Simulation summary

## MAX-phase Ti2GaN, +2.25% [0001] uniaxial strain, lateral dimensions fixed
PET-OMat-S (machine-learned potential) results
strain-induced change in total energy: 5.366 meV/atom
uniaxial normal stress (compression negative): 5.597 GPa

## antifluorite Mg2C, [111] axis strained uniaxially by -2%
r²SCAN results
strain-induced change in total energy: 2.787 meV/atom
uniaxial normal stress (compression negative): -3.443 GPa

## rhombohedral Na2CrO4 in R-3, (0001) plane strained biaxially by -1%
r²SCAN results
strain-induced change in total energy: 0.724 meV/atom
average in-plane stress (tensile positive): -0.790 GPa

## Fe2Co2Cu5Au3 in Cm, -1.5% biaxial strain in the (001) plane
MACE-MPA-0 (machine-learned potential) results
strain-induced change in total energy: 2.987 meV/atom
average in-plane stress (tensile positive): -2.465 GPa

## orthorhombic Ag3PSe4 in Pmn21, (001) plane strained biaxially by +3%
PBEsol results
strain-induced change in total energy: 10.80 meV/atom
average in-plane stress (tensile positive): 2.431 GPa

## stannite Cu2HgSnSe4 in I-42m, (001) plane strained biaxially by +2%
AM05 results
strain-induced change in total energy: 3.156 meV/atom
average in-plane stress (tensile positive): 0.985 GPa

## CdTe, +1.5% shear deformation between [001] and [110]
LDA results
strain-induced change in total energy: 0.509 meV/atom
shearing stress: 0.332 GPa

## trigonal Zr2PtS6 in P-31m, (0001) plane strained biaxially by +2%
PET-MAD-S 1.6+D3(BJ) (machine-learned potential) results
strain-induced change in total energy: 6.970 meV/atom
average in-plane stress (tensile positive): 2.527 GPa